First-principles data

With DFT-PBEsol, we obtain for the band of the Hf-Cl stretch of Cl bonded to Hf (one mode per cell) at the reacting site after the step B-O-H* + HfCl4 → B-O-HfCl3* + HCl (earlier: BCl3 binds at O-H and loses Cl as HCl, then H2O replaces the grafted group's Cl with OH, releasing HCl (twice)) on α-cristobalite SiO2(101) with 4.9 single silanols per nm² (1.6 nm² cell) (remark: the product may have lower forms) a mean length of the stretching bonds of 2.399 Å.